Computed values

transition-state theory on rev-vdW-DF2//r²SCAN+rVV10 (no better than guessing on published processes) run on clean copper (111) versus OH-terminated amorphous SiO2 (4.1 OH/nm²), initial uptake of pentakis(dimethylamido)tantalum after the inhibitor bis(dimethylamino)dimethylsilane (100 Pa; a full layer wherever it stays), partial pressure of the precursor: 10 Pa (remark: this method missed its lab check on sticking probabilities; first steps on ideal surfaces, not a film's selectivity; one patch of a glass that a learned potential made; the slab has a lower form; this approach missed its lab check on selectivity; uptake on Cu(111) may be too high; uptake on SiO2 may be too high) finished: log10 of the ratio of the uptake rate on Cu(111) to that on SiO2 at 150 °C = 19.0, log10 of the ratio of the uptake rate on Cu(111) to that on SiO2 at 250 °C = 16.2